the gas-phase reaction vtms → SiH(CH3)3 + C2H2, vtms: vinyltrimethylsilane, SiC5H12 by transition-state theory on CCSD(T)//PBE0-D3(BJ) with Lindemann falloff (remark: the same calculation in ωB97M-V missed its lab check on main-group rates) -> log10 of the rate constant in s⁻¹ (300 °C, in 100 Pa of N2) -21.3
isolated system of one neutral scandium atom and one neutral arsenic atom, lowest-energy electronic solution found by scalar-relativistic r2SCAN -> energy of the next electron configuration found above the lowest (2 Å apart) 0.64 eV, energy of the next electron configuration found above the lowest (2.2 Å apart) 0.60 eV
gaseous SnClI3⁻, doublet, anion of: chlorotriiodotin by ωB97X-D3(BJ) -> zero-point energy 0.064 eV, lowest harmonic wavenumber 7 cm-1, highest harmonic wavenumber 324 cm-1
H at an interstitial site in amorphous In-Ga-Zn oxide (In:Ga:Zn = 2:1:2 at. ratio), model 2 (161 atoms/cell) by HISS + transition-state theory with r2SCAN prefactors (remark: a learned potential made the glass; the activation energy is too high, to judge by measurements; the highest saddle's energy is only estimated) -> activation energy of the defect's diffusivity (charge +1, 100 to 400 °C) 1.66 eV, log10 of the diffusivity's Arrhenius prefactor in cm²/s (charge +1, 100 to 400 °C) -1.0
beta-Si3N4 (P63/m), Mn on Si's site, charge -2, spin 5/2, about Cs symmetry, nucleus: Si with 4 N at 1.65 to 1.76 Å, 3.04 Å from the atom with the most spin, mean of 2 alike by r2SCAN on HSE06 geometries -> net spin on the atom (in its Voronoi cell) 0.016 electrons
bare Mo(110) versus bare amorphous HfO2, initial uptake of MoO2Cl2 after the inhibitor (dimethylamino)trimethylsilane (100 Pa; a full layer wherever it stays), precursor at 10 Pa by transition-state theory on r2SCAN+rVV10 (no better than guessing on published processes) (remark: this method missed its lab check on sticking probabilities; first steps on ideal surfaces, not a film's selectivity; one patch of a glass that a learned potential made; the limits are for a further step that takes 1 s or no time; this approach missed its lab check on selectivity; uptake on Mo(110) may be too high; uptake on bare HfO2 is rough) -> lower limit of log10 of the uptake rate on Mo(110) over that on bare HfO2 (250 °C) 0.0, lower limit of log10 of the uptake rate on Mo(110) over that on bare HfO2 (400 °C) 0.0, upper limit of log10 of the uptake rate on Mo(110) over that on bare HfO2 (250 °C) 3.2, upper limit of log10 of the uptake rate on Mo(110) over that on bare HfO2 (400 °C) 6.3
gaseous TaO2⁻, anion of: tantalum dioxide by ωB97M-V//ωB97X-D3(BJ) -> ground-state spin multiplicity 1
the gas-phase dissociative ionization e⁻ + Zn(tBu) → Zn⁺ + tBu + 2 e⁻ by PBE0-D3(BJ)//ωB97X-D3(BJ) (remark: not checked against measurements) -> thermochemical threshold energy at 0 K 9.53 eV
Σ59 (553)[1-10] symmetric tilt grain boundary in bcc Mo by DFT (PBEsol) (remark: the same calculation in r2SCAN missed its lab check) -> grain boundary energy 2.082 J/m²
Y-doped wurtzite AlN with Y on 8.33% of cation sites, (0001) film, ε$_{xx}$ = ε$_{yy}$ = +2%, single SQS cell (Al$_{44}$Y$_4$N$_{48}$) by r2SCAN+rVV10 (remark: not checked against measurements) -> longitudinal sound speed along c at open circuit 9.80 km/s
isolated system of one neutral technetium atom and one neutral tin atom, lowest state found, referenced to the free atoms by scalar-relativistic PBE0 (remark: not checked against measurements) -> interaction energy (2.4 Å apart) -2.592 eV
clean Si(001)-2×1, band of the wag of SiH2 bonded to Cl and Si (one mode per cell) at the reacting site after the step SiH3Cl(g) → SiH2Cl* + H* (at the two atoms of one dimer (bare Si and bare Si)), 2.4 nm² cell by r2SCAN+rVV10 (remark: the product may have lower forms) -> harmonic wavenumber 788 cm-1, harmonic wavenumber with D in place of H 596 cm-1